First-principles data

Sc5Zr3N8 in R-3m, (01-12) surface / the study of adsorption in HSE06 (starting from r²SCAN's structures) / ΔE_O* (HSE06): -0.061 eV